Simulation summary

Within ωB97M-V//r2SCAN+rVV10, the reaction Al(HCOO)2* + F* + HCOOH(g) → Al(HCOO)3* + HF(g) at a top Al atom (originally bonded to 2 O and 2 F) on amorphous Al2O3 with 7.2 F per nm² (1.11 nm² cell) (remark: not checked against measurements; a state may be metastable; one patch of a glass that a learned potential made; the surface is metastable, as it has a lower form) is found to have a reaction energy for uptake of the ligand of -0.20 eV. Within ωB97M-V//r2SCAN+rVV10, the reaction Zr(OCH3)* + F* + CH3OH(g) → Zr(OCH3)2* + HF(g) at a top Zr atom (originally bonded to already come out onto the surface, 6.4 Å from its site, and has 6 F) on fluorinated monoclinic ZrO2(-111), with 18.0 F per nm² (in a rebuilt form of the surface, 1.33 nm² cell) (remark: not checked against measurements; includes a rearrangement of the surface; the surface has many rebuilt forms, and lower ones may exist; the surface is metastable, as it has a lower form) is found to have a reaction energy for uptake of the ligand of -0.09 eV. Within ωB97M-V//r2SCAN+rVV10, the reaction Zn* + Cl* + CH4(g) → Zn(CH3)* + HCl(g) at a top Zn atom (originally bonded to 4 Cl) on ZnCl2(100) (δ polymorph) (1.82 nm² cell) (remark: not checked against measurements; a state may be metastable) is found to have a reaction energy for uptake of the ligand of 2.21 eV. The reaction Al* + F* + H2(g) → AlH* + HF(g) at a top Al atom (originally bonded to 4 F and 2 O) on amorphous-state AlOF (in a rebuilt form of the surface, 1.39 nm² cell) was studied in RPBE//r2SCAN+rVV10 (remark: not checked against measurements; one site of one small amorphous model), where its reaction energy for uptake of the ligand equals 1.71 eV. Within rev-vdW-DF2//r2SCAN+rVV10, the reaction Zn* + TMEDA(g) → Zn(TMEDA)* (TMEDA = tetramethylethylenediamine) at a top Zn atom (originally bonded to 5 F) on ZnF2 surface with (110) orientation (1.65 nm² cell) (remark: not checked against measurements) is found to have a reaction energy for uptake of the ligand of -2.30 eV. Within rev-vdW-DF2//r2SCAN+rVV10, the reaction Mg(acac)* + Hacac(g) → Mg(acac)2* + H* (on O) at a top Mg atom (originally bonded to 5 O) on bare MgO(100) (1.41 nm² cell) (remark: not checked against measurements; a state may be metastable; crowded by its periodic images) is found to have a reaction energy for uptake of the ligand of -1.06 eV. The reaction Sn(tfac)2* + Htfac(g) → Sn(tfac)3* + H* (on O) (tfac = trifluoroacetylacetonate) at a top Sn atom (originally bonded to 5 O) on bare rutile SnO2(110) (1.29 nm² cell) was studied in r2SCAN+rVV10 (remark: not checked against measurements; a state may be metastable; crowded by its periodic images; sensitive to the slab's thickness), where its reaction energy for uptake of the ligand equals -1.01 eV. Within HSE06-D3(BJ)//r2SCAN+rVV10, the reaction HfCl* + F* + SiCl4(g) → HfCl2* + SiFCl3(g) at a top Hf atom (originally bonded to 5 F and 1 O) on a-HfO2 with an areal fluorine density of 6.7×10¹⁴ cm⁻² (1.19 nm² cell) (remark: not checked against measurements; a state may be metastable; one patch of a glass that a learned potential made; the surface is metastable, as it has a lower form) is found to have a reaction energy for uptake of the ligand of -0.30 eV. The reaction La* + NH3(g) → La(NH3)* at a top La atom (originally bonded to 8 Cl) on LaCl3(10-10) (1.96 nm² cell) was studied in RPBE//r2SCAN+rVV10 (remark: not checked against measurements), where its reaction energy for uptake of the ligand equals -0.71 eV. The reaction HfBr3* + F* + HBr(g) → HfBr4* + HF(g) at a top Hf atom (originally bonded to 6 F) on amorphous-state HfF4 (1.39 nm² cell) was studied in HSE06-D3(BJ)//r2SCAN+rVV10 (remark: not checked against measurements; a state may be metastable; one site of one small amorphous model), where its reaction energy for uptake of the ligand equals 0.72 eV. Within rev-vdW-DF2//r2SCAN+rVV10, the reaction InCl3* + PMe3(g) → InCl3(PMe3)* at a top In atom (originally bonded to 5 O) on pristine bixbyite In2O3(111) surface (1.78 nm² cell) (remark: not checked against measurements; a state may be metastable; the last uptake includes an O atom's return to its site) is found to have a reaction energy for uptake of the ligand of -1.05 eV. The reaction Zn* + N2H4(g) → Zn(N2H4)* at a top Zn atom (originally bonded to 4 F and 1 O) on fluorinated wurtzite ZnO(10-10), with 11.9 F per nm² (1.34 nm² cell) was studied in HSE06-D3(BJ)//r2SCAN+rVV10 (remark: not checked against measurements; the surface is metastable, as it has a lower form), where its reaction energy for uptake of the ligand equals -1.30 eV. The reaction Ca(CH3)* + F* + Al(CH3)3(g) → Ca(CH3)2* + AlF(CH3)2(g) at a top Ca atom (originally bonded to 7 F) on CaF2 surface with (111) orientation (1.52 nm² cell) was studied in ωB97M-V//r2SCAN+rVV10 (remark: not checked against measurements), where its reaction energy for uptake of the ligand equals 1.04 eV. Within ωB97M-V//r2SCAN+rVV10, the reaction Ga(acac)* + F* + Sn(acac)2(g) → Ga(acac)2* + SnF(acac)(g) at a top Ga atom (originally bonded to 5 F) on 5-coordinated surface site of GaF3 (01-12) (2.01 nm² cell) (remark: not checked against measurements; a state may be metastable) is found to have a reaction energy for uptake of the ligand of -0.21 eV. The reaction Al(NMe2)* + F* + Ga(NMe2)3(g) → Al(NMe2)2* + GaF(NMe2)2(g) at a top Al atom (originally bonded to 5 F) on α-AlF3(01-12) at its fivefold site (1.92 nm² cell) was studied in ωB97M-V//r2SCAN+rVV10 (remark: not checked against measurements; a state may be metastable), where its reaction energy for uptake of the ligand equals 0.98 eV. Within rev-vdW-DF2//r2SCAN+rVV10, the reaction Ga* + F* + Hacac(g) → Ga(acac)* + HF(g) at a top Ga atom (originally bonded to 3 N and 3 F) on GaN(0001), with three F for every four top Ga atoms (1.40 nm² cell) (remark: not checked against measurements; the polar slab has an unscreened field) is found to have a reaction energy for uptake of the ligand of -1.40 eV.